disordered RuO2 layer on Ru(0001), with 3.8 OH per nm² (a model of ruthenium's native oxide), H2O adsorbed on a full inhibitor layer of butanethiol (bound by BuSH + OH* → C4H9S* + H2O; 3.8 per nm²), 1.57 nm² supercell by rev-vdW-DF2//r²SCAN+rVV10 (remark: r2SCAN+rVV10 missed its lab check on layers' densities and losses; its electronic state is in doubt; one patch of a glass that a learned potential made) -> non-dissociative adsorption energy (negative if bound) -0.74 eV
bare Mo(110), Mo(CO)6 adsorbed on a full inhibitor layer of hexafluoroacetylacetone (enol) (bound by Hhfac → C5HO2F6* + ½ H2; 2.6 per nm²), less one molecule per cell,, 1.54 nm² cell by transition-state theory on optB88-vdW//r²SCAN+rVV10 (remark: not checked against measurements; with estimated vibrations) -> 150 °C rate constant for desorption as the intact molecule, as log10(k/s⁻¹) 7.1, 250 °C rate constant for desorption as the intact molecule, as log10(k/s⁻¹) 9.7, 350 °C rate constant for desorption as the intact molecule, as log10(k/s⁻¹) 11.4
bare (100) face of TiN, Mo(CO)6 adsorbed on a full inhibitor layer of pivalic acid (bound by tBuCOOH → C5H9O2* + ½ H2; 3.9 per nm²), 1.78 nm² supercell by r²SCAN+rVV10 (remark: not checked against measurements; its electronic state is in doubt; the reference layer relaxed to a lower form) -> non-dissociative adsorption energy (negative if bound) -0.42 eV
bare Ir(111), reaction RuCp2 → Ru(C5H5)* + C5H5* (RuCp2 = bis(cyclopentadienyl)ruthenium), 1.02 nm² cell by rev-vdW-DF2//r²SCAN+rVV10 (remark: not checked against measurements) -> E(adsorbed products) − E(separated reactants) -2.62 eV